Computed values

Q: What does LDA give for a Zn dopant on an Al site in AlNi7 [Fm-3m] (1 out of 4) (remark: doubtful: it includes the strain energy of another functional's geometry)?
A: The substitution energy E_sub is 1.2 eV.

Task: estimate the PET-MAD-S 1.6 (machine-learned potential) result for AlAsGaN [Pmn21].
Answer: lowest zone-center optical phonon frequency (negative if imaginary) 90.65 1/cm

Task: estimate the GGA-PBEsol result for CoPd(11-20) [P-6m2] (5.3 Å slab).
Answer: density of states N(E) averaged over approximately EF ± 0.2 eV 1.106 states/eV per atom and maximum local spin moment 2.099 Bohr magnetons

Q: What does r²SCAN give for a neutral missing Ni atom (site 4 of 4) in Ni7P4Sc3 [C2/m] (28 atoms per supercell)?
A: The density of states N(E) averaged over approximately EF ± 0.4 eV is 0.578 states/eV per atom.